DFT results

With r2SCAN on r2SCAN+rVV10 geometries, we obtain for a surface Al atom (bonded to F and 2 O, and to C of the adsorbate; 1.1 Å below the adsorbate-free surface's top heavy atom) beside reacted CF2 (split into CF (on Al and O) and F (on Al)) on amorphous Al2O3 with 7.2 F per nm² (coverage 0.90 per nm²) (remark: one small patch, and a learned potential made the glass; the surface is metastable, as it has a lower form; other products may be lower) a Bader charge on Al in the ground state of 2.47 e and a QTAIM charge of Al in the presence of the core hole, including the hole's charge of 2.89 e.